DFT results

Calculations on monoclinic TiSnSSe3 in Cm, no. 8 with r2SCAN+D3(BJ) yield a distance from titanium to the closest atom in its first coordination shell of 2.409 Å and a maximum first-shell bond length around titanium of 2.632 Å.

With r2SCAN+D3(BJ), we obtain for monoclinic Hf2TiTe6 in C2/m, no. 12 a distance from titanium to the closest atom in its first coordination shell of 2.796 Å and a maximum first-shell bond length around titanium of 2.797 Å.

Calculations on monoclinic Ti2W3Ni in C2, no. 5 with r²SCAN yield a distance from titanium to the closest atom in its first coordination shell of 2.612 Å and a maximum first-shell bond length around titanium of 3.044 Å.

Calculations on trigonal ordered Hf0.5Ti0.5Br3 in P-31m, no. 162 (biaxially strained by +1.5% in the (11-20) plane) with r2SCAN+D3(BJ) (remark: doubtful: the run may have ended in a false, metastable or unconverged electronic or spin state) yield a distance from titanium to the closest atom in its first coordination shell of 2.608 Å and a maximum first-shell bond length around titanium of 2.611 Å.